Crystal & Space group & Case & Functional & Remark & Result \\
\hline
GeO6Si2 & C222, #21 & -1.6% biaxial strain in the (001) plane & rigid-ion Morse (force field) & - & strain energy per atom 3.160 meV per atom; average in-plane normal stress (+ tensile, − compressive) -2.138 GPa \\
NiSi & Pmmn, #59 & - & DFT-LDA & doubtful: it includes the strain energy of another functional's geometry & energy relative to the P213 phase -48.10 meV per atom \\
LaNbO4 & I41/a & -1% biaxial strain in the (001) plane & DFT (PBE) & doubtful & CBM effective mass 3.57 m0 \\
Fe2MnSi & Fm-3m, #225 & - & DFT (PBEsol) & - & E_f -0.42 eV per atom \\